Calculated properties

PET-OMat-S (machine-learned potential) gives hexagonal CrIr2(10-10) (#189) (12.4 Å slab) a specific surface energy of 2.56 J m-2. r2SCAN+D3(BJ) predicts that orthorhombic Sb2O3(001) (#56) (10.8 Å slab) (remark: doubtful: it includes the strain energy of another functional's geometry) has a specific surface energy of 0.98 J m-2.